crystal; symmetry; theory; remark; formation energy [eV/atom]
TaCr5; P6/mmm, no. 191; OFR2; -; 0.28
ordered LaPdZn0.5Hg0.5Ga2; C222, no. 21; r2SCAN+SOC; -; -0.69
CoRbSe2; I-4m2, no. 119; DFT-LDA; -; -0.55
CsAgCdSe2; Cmme; SevenNet-0 (machine-learned potential); -; -0.71
Ni4AuIn3; P4/mmm; rev-vdW-DF2; doubtful: it includes the strain energy of another functional's geometry; -0.10
ScSbTi4O11; Cm; SevenNet-0+D3(BJ) (machine-learned potential); -; -2.87
GaZnAgS3; Cm, no. 8; vdW-DF3-opt1; -; -0.67
ZnSr2Si3; Cm, no. 8; HSE; doubtful: it includes the strain energy of another functional's geometry; -0.27
In5IrZr; P4/mmm, no. 123; GGA-PBEsol; -; -0.24
ordered Ir2NiAl0.5In2.5; I4/mmm, no. 139; GGA-PBEsol; -; -0.18
ordered CaHg0.5Zn0.5Te2; R3m, no. 160; vdW-DF2; -; -0.85
Rh2Ta; Cmmm, no. 65; r²SCAN; -; -0.63
CGe3; P-4m2, no. 115; PET-OMat-S (machine-learned potential); -; 0.51
NbZr2N; P63/mmc, no. 194; HSE; -; -0.81
AlZn2LaGe; Imm2, no. 44; GGA-PBEsol; -; -0.49
AuLaNaSb; F-43m, no. 216; WC; -; -0.72
VNbN; P31m, no. 157; r²SCAN; -; -1.02
NbLaSe4; P2/c, no. 13; SevenNet-0+D3(BJ) (machine-learned potential); -; -1.19
mercury(II) molybdate; C2/c, no. 15; r²SCAN; -; -1.58
WSiC2; P63mc; SevenNet-l3i5 (machine-learned potential); -; 0.22
Pt2Ni; I4/mmm, no. 139; BEEF-vdW; -; -0.07
Zn2AgCu2Ca; P-3m1, no. 164; HSE; -; -0.12
ordered RhCd0.5Mg1.5; Cmmm, no. 65; DFT-LDA; -; -0.38
Rh3Pt6ZnCd2; C2/m; vdW-DF2; -; -0.17
MgY2Cu; P4/mmm; r²SCAN; -; -0.17
PdRb2SSe; Imm2, no. 44; GGA-PBEsol; -; -0.91
Ga3Ni2Pt; P4/mmm, no. 123; PET-OMat-S (machine-learned potential); -; -0.38
MgPt2Zn3; P6/mmm; PET-OMat-S (machine-learned potential); -; -0.48
SnMgLi2S4; P2/m, no. 10; r2SCAN+SOC; doubtful: it includes the strain energy of another functional's geometry; -1.21
VZr3CN; Imm2, no. 44; r²SCAN; -; -0.91
YVSe4; I41/amd; MS2; doubtful: it includes the strain energy of another functional's geometry; -1.03
In2B3P2Sb3; Imm2, no. 44; SCAN+rVV10; -; 0.26